Computed values

Compound & Case & Theory & Remark & Principal ¹⁹F hyperfine value (smallest in size) [MHz] & Principal ¹⁹F hyperfine value (middle in size) [MHz] & Principal ¹⁹F hyperfine value (largest in size) [MHz] & Core-polarization part of the isotropic ¹⁹F hyperfine coupling [MHz] \\
\hline
4H-CSi & F(C)–Ge(Si) pair, 4H polytype, charge 0, spin 1/2, on the hexagonal site of Si and the quasi-cubic site of C, about C1 symmetry, nucleus: F with 1 Si at 1.65 Å, part of the defect, 2.27 Å from the atom with the most spin & HSE & in a test radical the isotropic part was over 25% off the all-electron value & 136 & 137 & 181 & -6.49 \\